MACE-MPA-0 (machine-learned potential) predicts that CuPtZr<sub>4</sub> [P2/m, no. 10] has a volume per atom of 19.8 Å³ per atom.